Calculated properties

Within r2SCAN meta-GGA, tetragonal BaHf2Sn4 in #139 is found to have a V/N of 25.9 A^3/atom.
trigonal Sr4Ni3O9 in #150 (NM calculation) was studied in r2SCAN+U, where its V/N equals 12.5 A^3/atom.